Computed values

Formula	Symmetry	Case	Theory	Remark	r2SCAN dissociative adsorption energy of CH4 (adjacent fragments) [eV]
(211) Pd3Se4Sm surface	No. 223	-	DFT (r2SCAN)	on (211), nearest to Pd	0.59
(010) AlMgSc3 surface	No. 63	-	DFT (r2SCAN)	on (010), C next to Sc, H to Mg and Sc	-0.91
(110) LaPd3Se4 surface	No. 223	-	DFT (r2SCAN)	on the second side of (110), nearest to Pd	0.62
(112) Co3Pd4 surface	No. 12	-	DFT (r2SCAN)	on (112), next to Co and Pd	0.42
(100) AsPdSe surface	No. 198	-	DFT (r2SCAN)	on (100), C next to Pd, H to Se	1.70
(10-12) AuPSr surface	No. 194	-	DFT (r2SCAN)	on (10−12), C next to Sr, H to P	1.16
HfZr4N5	I4/m	(001) surface	DFT (r2SCAN)	on (001), C next to Hf, H to N	0.87
(110) chalcopyrite AgInSe2 surface	No. 122	-	DFT (r2SCAN)	on (110), nearest to In and Se	1.39
MgTiPt2	Fm-3m	(110) surface	DFT (r2SCAN)	on (110), C next to Ti, H to Pt	0.13